Simulation summary

Within RPBE on rescaled r²SCAN geometries, cleavage fracture on a (111) plane decorated with Mn_Cu substitutional defects in Cu (copper) (Fm-3m, #225) (Mn coverage 9.04 atoms nm⁻² or 1 per 2 primitive 1×1 cells, no net cell charge, cleavage through a 2.06 Å interlayer gap) (remark: the same calculation in r2SCAN missed its lab check) is found to have a change in relaxed cleavage energy per manganese atom (energy of segregation from the crystal to the cleaved surface, negative means embrittlement) of 0.10 eV and a relative change in relaxed W_sep vs. the pure crystal of 6.4 %.